Simulation summary

[PBEsol] TaAsO [P2_1/c]: average volume per atom = 15.2 Å³ per atom
[HSE06] PbCdSnS3 [P3m1], -0.75% biaxial strain in the (0001) plane (remark: without LO-TO splitting): maximum zone-center phonon frequency (no LO-TO splitting) = 254 cm^-1
[PET-MAD-S 1.6 (machine-learned potential)] Na4Be4AsP3 [Imm2]: average volume per atom = 17.5 Å³ per atom
[PET-OMAD-S (machine-learned potential)] YMoN3 [P21/m]: ΔE_f = -1.02 eV per atom
[PBEsol] InAl4P2As3 [R3m]: ΔE_f = -0.41 eV per atom
[LDA] In4Ge2TeS [I-4]: average volume per atom = 28.8 Å³ per atom
[MS2] Ca4H7F [P-43m]: computed bandgap = 1.68 eV
[r2SCAN] Sn5S2Te3 [Cm]: minimum optical phonon frequency ω_min at the Γ point (imaginary modes negative) = 34.52 cm^-1